ordered Mg₀.₇₅Zn₀.₂₅O [I4̄2m, No. 121] / PBEsol / E_f: -2.38 eV per atom
SnAg₃NaSe₄ [P4̄3m, No. 215] / MS1 / E_f: -0.25 eV per atom
Ba2Se3S [P1] / r2SCAN / E_f: -1.64 eV per atom
Pt₃Cd₂Si [R3̄m, No. 166] / SevenNet-0 (machine-learned potential) / E_f: -0.51 eV per atom
Al₆IrNiRh₄ [I4/mmm, No. 139] / r2SCAN-L / E_f: -0.97 eV per atom
Nb8AsP7 [Cmm2] / HSE06 / E_f: -1.14 eV per atom
Ag₄Se₃ [I4₁/amd, No. 141] / PBEsol / E_f: 0.10 eV per atom
ScTiIr2 [Cmmm] / optB88-vdW / E_f: -0.98 eV per atom
Sr₃SSe₂ [P3̄m1, No. 164] / HSE06 / E_f: -2.28 eV per atom
Co2CuAl5 [Pm] / SCAN (remark: doubtful: it includes the strain energy of another functional's geometry) / E_f: -0.30 eV per atom
Fr2CsK3Br6 [C2/m] / r2SCAN / E_f: -2.06 eV per atom
Ga₃InAu₄Hf₄ [P4̄3m, No. 215] / HSE06 / E_f: -0.53 eV per atom
Au₃Ag₅V₂ [Amm2, No. 38] / HSE06 / E_f: -0.02 eV per atom
MoZrN₂ [Amm2, No. 38] / PBEsol / E_f: -1.12 eV per atom
Ba3SrAg4Se6 [Cm] / N12 / E_f: -1.09 eV per atom
ordered AlP₀.₈Sb₀.₂ [Imm2, No. 44] / PET-MAD-S 1.6 (machine-learned potential) / E_f: -0.60 eV per atom
BiAlCa₂O₆ [I4/m, No. 87] / SCAN (remark: doubtful: it includes the strain energy of another functional's geometry) / E_f: -2.49 eV per atom
Al₄HgSb₄S [R3m, No. 160] / r2SCAN / E_f: -0.31 eV per atom
RuNbTi₃ [R3m, No. 160] / r2SCAN / E_f: -0.32 eV per atom
GaCaN [P4₂/mmc, No. 131] / LDA / E_f: -0.63 eV per atom
Pd₂Co₅Mn [I4/mmm, No. 139] / PBEsol / E_f: 0.08 eV per atom
AgZnCa₃Ba [Imm2, No. 44] / optB86b-vdW (remark: doubtful: it includes the strain energy of another functional's geometry) / E_f: -0.18 eV per atom
NiRu₂Mo₃ [P6̄m2, No. 187] / vdW-DF-cx (remark: doubtful: it includes the strain energy of another functional's geometry) / E_f: 0.08 eV per atom
Zn₂YMg [Fm3̄m, No. 225] / SCAN / E_f: -0.42 eV per atom
ZnAg₂SiS₄ [Pmn2₁, No. 31] / SCAN+rVV10 (remark: doubtful: it includes the strain energy of another functional's geometry) / E_f: -0.62 eV per atom
Ta₂PtS₃Se₃ [P3m1, No. 156] / rVV10 / E_f: -0.73 eV per atom
BaSr2Sc4O9 [R-3m] / HSE06 / E_f: -3.36 eV per atom
PbAs₂S₄ [R3̄m, No. 166] / rev-vdW-DF2 / E_f: -0.31 eV per atom
Ag2CoAl3 [P4/mmm] / PBEsol / E_f: -0.25 eV per atom
Ag3In3TeSe5 [Cm] / optB88-vdW (remark: doubtful: it includes the strain energy of another functional's geometry) / E_f: -0.29 eV per atom
GaZnCoIr [F4̄3m, No. 216] / HSE06 / E_f: -0.24 eV per atom
Al₅Co₄Nb [P4/mmm, No. 123] / r2SCAN / E_f: -0.51 eV per atom